When the reaction O-H* + SnMe(NMe2)3 → O-SnMe(NMe2)2* + HNMe2 (first ligand exchange) on α-cristobalite SiO₂(101) slab with 4.9 single Si–OH groups per square nanometer of surface (A_cell = 1.63 nm²) is calculated with transition-state theory on RPBE//r2SCAN+rVV10 (remark: r2SCAN+rVV10 missed its lab check on barriers; a barrierless path may exist), the log10 surface reaction rate constant (s⁻¹, from the adsorbed state, 100 °C) is 9.0, the log10 surface reaction rate constant (s⁻¹, from the adsorbed state, 200 °C) is 9.6, the log10 surface reaction rate constant (s⁻¹, from the adsorbed state, 300 °C) is 10.0 and the log10 surface reaction rate constant (s⁻¹, from the adsorbed state, 400 °C) is 10.3.
We ran transition-state theory on rev-vdW-DF2//r2SCAN+rVV10 on the reaction Si-H* + SiH2(NMe2)2 → Si-SiH2(NMe2)* + HNMe2 (ligand exchange on a hydrogen-ended surface) on Si(100)-(2×1), with one H on each dimer atom (1.18 nm² cell) (remark: not checked against measurements; a higher saddle may lie on the way) and found that its log10 surface reaction rate constant (s⁻¹, from the adsorbed state, 100 °C) is -1.9, its log10 surface reaction rate constant (s⁻¹, from the adsorbed state, 200 °C) is 1.1, its log10 surface reaction rate constant (s⁻¹, from the adsorbed state, 300 °C) is 3.0 and its log10 surface reaction rate constant (s⁻¹, from the adsorbed state, 400 °C) is 4.4.